Calculated properties

At the r²SCAN with a full core hole level, an O atom (neighbours Zn at 2.02 Å (which has 5 O), In at 2.12 Å (6 O), In at 2.12 Å (5 O), In at 2.33 Å (6 O)) in amorphous oxide with a metal composition of In:Ga:Zn = 10:1:1 (quenched sample no. 5, free of defects, convolved with a 1 eV broadening function, energies calibrated on the observed peak of ZnO) (remark: such values missed their lab check; a learned potential made the glass) shows an onset of the O K-edge absorption (where the cross-section reaches 0.25 Mb) of 531.60 eV, a centroid of the O K-edge absorption (over 528 to 548 eV) of 538.32 eV, a peak energy of the O K-edge absorption (1st of 3 peaks) of 533.1 eV, a peak energy of the O K-edge absorption (2nd of 3 peaks) of 537.9 eV and a peak energy of the O K-edge absorption (3rd of 3 peaks) of 544.4 eV.

At the r²SCAN+rVV10 level, Sc-W co-doped m-ZrO2 (P21/c), 6.25 cat% Sc and 3.12 cat% W (unstressed, disorder represented by a single Zr29Sc2WO64 quasirandom cell) shows a mean static permittivity (at fixed strain) of 20.2, a lowest principal static permittivity (at fixed strain) of 16.3, a middle principal static permittivity (at fixed strain) of 21.2 and a highest principal static permittivity (at fixed strain) of 23.1.

According to r2SCAN meta-GGA, an O atom (bonded to 2 Ga and 1 Zn; 3.91 Å from the defect) at interstitial H (charge -1; as H on metal; nearest metals Ga at 1.6 Å, Zn at 1.8 Å, Ga at 3.1 Å, In at 3.2 Å and Ga at 3.3 Å) in amorphous oxide with a metal composition of In:Ga:Zn = 1:3:2 (remark: such values missed their lab check; a learned potential made the glass; usually not the lowest form at this charge) has a quadrupole coupling C_Q of ¹⁷O of 5.92 MHz and a field-gradient asymmetry η of 0.25.

At the PW6B95-D3(BJ)//ωB97X-D3(BJ) level, the product complex for the gas-phase protonolysis reaction WH3(O)F + H2 → WH4(O) + HF (calculated as a singlet) (remark: not checked against measurements) shows an enthalpy at 298 K relative to the separated reactants of 133.9 kJ/mol.

At the HSE06-D3(BJ)//r²SCAN+rVV10 level, the etch step (*Si)2(*SiBr)SiBr + F(g) → (*Si)2SiBrF + *SiBr• (F• breaking the Si-Si dimer bond) on Si(100)(2×1)-Br, one Br atop each dimer atom (A = 1.18 nm² per surface cell) (remark: this method missed its lab check on barriers; a barrierless path may exist; a lower path may exist; its electronic state is in doubt; other bonds change too; semilocal DFT tends to lower or remove radicals' barriers; the etchant has already bound at the start; the path was followed in a higher electronic state; the saddle may be that of another motion) shows an activation barrier (from the start of the path) of 0.81 eV and a transition-state energy (relative to the separated reactants) of -2.15 eV.

According to LAK on r²SCAN geometries, a Ga atom (bonded to 5 O; 3.31 Å from the defect) at an O vacancy (charge +2; the missing O was bonded to 3 Ga; nearest metals Ga at 1.4 Å, Ga at 2.0 Å, Ga at 2.3 Å, Ga at 2.7 Å and Ga at 3.3 Å) in Ga2O3 in the amorphous state (remark: such values missed their lab check; a learned potential made the glass) has a quadrupole coupling C_Q of ⁷¹Ga of -18.4 MHz.

According to r2SCAN meta-GGA, a Ba_Ti center in tetragonal PbTiO3 has a Bader charge of the Ba atom (defect charge 0) of 1.53 e and a Bader charge of the Ba atom (defect charge -2) of 1.49 e.

At the r²SCAN+rVV10 level, an F atom (bonded to Xe, and to Hf of the surface) of intact adsorbed XeF2 on bare m-HfO2(-111) surface (coverage 0.76 × 10¹⁴ cm⁻²) (remark: at best metastable, as a reacted form is lower) shows a bond length F-Xe of 2.10 Å, a bond length F-Hf (to the surface) of 2.24 Å and a height above the adsorbate-free surface's top heavy atom of 0.8 Å.

At the ωB97M-V/SMD//B3LYP-D4 with no outer waters and a literature proton hydration energy level, the aqueous [NiF4(H2O)2]⁻/[NiF4(H2O)2]²⁻ couple (remark: this method missed its lab check; the method's mean absolute error on like measurements is 0.49 V; a species may have a lower form) shows a standard reduction potential vs SHE of 1.59 V.

At the RPBE level, C2H6 on the clean Ti-terminated TiN(111) surface (intact molecule, surface coverage 1.08 nm^-2) (remark: the same calculation in r2SCAN+rVV10 missed its lab check; the slab's magnetism is unchecked; at best metastable, as a reacted form is lower in r2SCAN+rVV10) shows an adsorption energy (negative if bound) of -0.01 eV.

According to binary-encounter-Bethe (BEB) theory on G0W0 levels//ωB97X-D3(BJ), gaseous MoH2Cl2 (name: dichlorodihydridomolybdenum) (remark: not checked against measurements) has a peak total electron-impact ionization cross section of 12.9 Å² and an electron energy at the peak of the ionization cross section of 68 eV.

At the rev-vdW-DF2 level, Ir(CH2CHCH2)(CO)3* → Ir(CO)3* + CH2CHCH2* on Ir(211) precovered with 7.7 O atoms/nm² (lateral cell area: 1.82 nm²) (remark: this method missed its lab check on clean surfaces' barriers; the barrier may be too high, as the path starts above the reactants' lowest state; a lower path may have been missed) shows an energy of the transition state relative to the gas-phase reactant of -1.31 eV.

According to r2SCAN meta-GGA, C on Si's site next to C on Si's site in β-Si3N4 [P63/m] (net spin 0 μB at charge 0 and 1 μB at charge -1, in a metastable form at charge -1) (remark: one charge is never the lowest (negative U); the pair isn't bound at some charges; such barriers missed their lab check, and real ones can be far lower) has a classical capture barrier from the configuration-coordinate curves (hole capture at charge -1) of 0.81 eV and a Marcus capture barrier (hole capture at charge -1) of 1.30 eV.

According to r2SCAN meta-GGA, an O atom (bonded to 4 Zn; 3.88 Å from the defect) at interstitial H (charge +1; as a hydroxyl; nearest metals Zn at 2.3 Å, Zn at 2.4 Å, Ga at 2.6 Å, Zn at 2.7 Å and Zn at 3.1 Å) in amorphous Ga-Zn-O with Ga:Zn = 1:2 (remark: not checked against measurements; a learned potential made the glass; includes a lasting rearrangement of the glass; without the cell's charged background, about 0.2 eV higher per unit of positive charge; with the core hole its sign may differ) has an initial-state O 1s binding-energy shift (relative to its element's mean in the defect-free film) of -0.06 eV and an initial-state O 1s binding-energy shift (relative to the same atom without the defect) of 0.05 eV.

At the ωB97M-V//ωB97X-D3(BJ) level, the gas-phase dissociative ionization e⁻ + Pt(CO)2(PMe3) → Pt(CO)(PMe3)⁺ + CO + 2 e⁻ (remark: not checked against measurements; far from the other functionals) shows a thermochemical threshold energy at 0 K of 8.10 eV.

At the r²SCAN on r²SCAN+rVV10 geometries level, a W atom (bonded to O and 4 Cl, and to O of the surface) of intact adsorbed WOCl4 on clean (0001) face of Al2O3 in the alpha phase (coverage 0.73 × 10¹⁴ cm⁻²) (remark: partly dissociated, with a bond stretched by over 18%; at best metastable, as a reacted form is lower; a bond of the surface opens; less sure, as electrons probably drifted into a level that the hole pulls down) shows a Bader charge of W (with the core hole, counting its charge) of 2.38 e and an adsorbate's gain of Bader electrons with the core hole (which overstates the charge transfer) of 0.64.